Formula; System; Theory; r(Pd–N_ring) [Å]; Shortest Pd–O(water) distance [Å]; Longest Pd–O(H2O) bond [Å]
aqueous [Pd(C3H4N2)(H2O)3]²⁺; "square planar, singlet, ligand bound by 1 ring N, protonated at ring N; ligand, in any protonation state: imidazole"; B3LYP-D4/C-PCM with no outer waters; 1.974; 2.051; 2.083